DFT results

Compound & Symmetry & System & Theory & Result \\
\hline
AlN & #186 & ordered alloy with yttrium at a site fraction x = 1/8 on the aluminum sublattice, wurtzite structure, neutral Al7YN8 cell of symmetry P3m1, in tension along [0001], other stresses relaxed & r²SCAN & ε$_{trans}$ (⊥ load, ⊥ [2$\bar{1}$$\bar{1}$0]) at ε$_{axial}$ = +13.8% -2.1 %; ε$_{trans}$ (⊥ load, ⊥ [2$\bar{1}$$\bar{1}$0]) at ε$_{axial}$ = +15% -2.1 % \\
TiSi$_2$ & #70 & C54 structure, axes b < a < c, in tension along [001], other stresses relaxed & r²SCAN & [100] lateral strain at a longitudinal tensile strain of 1% 0.0 %; [100] lateral strain at a longitudinal tensile strain of 2.5% -0.1 %; [100] lateral strain at a longitudinal tensile strain of 5% -0.3 %; [100] lateral strain at a longitudinal tensile strain of 7.5% -0.5 % \\
SiC & P63mc & 4H polytype, in compression along [0001], other stresses relaxed & r²SCAN & lateral strain ε$_{lat}$ normal to the plane containing the load axis and [2$\bar{1}$$\bar{1}$0] at 12% longitudinal compressive strain 1.7 %; lateral strain ε$_{lat}$ normal to the plane containing the load axis and [2$\bar{1}$$\bar{1}$0] at 14% longitudinal compressive strain 2.2 %; lateral strain ε$_{lat}$ normal to the plane containing the load axis and [2$\bar{1}$$\bar{1}$0] at 16% longitudinal compressive strain 2.7 %; lateral strain ε$_{lat}$ normal to the plane containing the load axis and [2$\bar{1}$$\bar{1}$0] at 18% longitudinal compressive strain 3.4 %; lateral strain ε$_{lat}$ normal to the plane containing the load axis and [2$\bar{1}$$\bar{1}$0] at 20% longitudinal compressive strain 4.2 %; lateral strain ε$_{lat}$ normal to the plane containing the load axis and [2$\bar{1}$$\bar{1}$0] at 21% longitudinal compressive strain 4.6 % \\
Mo & #229 & under a constant hydrostatic pressure of 4 GPa, in tension along [111], other stresses relaxed, stress and strain counted from the hydrostatic state & r²SCAN & ε$_{trans}$ (⊥ load, ⊥ [1$\bar{1}$0]) at ε$_{axial}$ = +15% -4.3 %; ε$_{trans}$ (⊥ load, ⊥ [1$\bar{1}$0]) at ε$_{axial}$ = +17.5% -4.9 %; ε$_{trans}$ (⊥ load, ⊥ [1$\bar{1}$0]) at ε$_{axial}$ = +20% -5.5 %; ε$_{trans}$ (⊥ load, ⊥ [1$\bar{1}$0]) at ε$_{axial}$ = +22.5% -6.0 %; ε$_{trans}$ (⊥ load, ⊥ [1$\bar{1}$0]) at ε$_{axial}$ = +25% -6.7 %; ε$_{trans}$ (⊥ load, ⊥ [1$\bar{1}$0]) at ε$_{axial}$ = +27.5% -7.4 % \\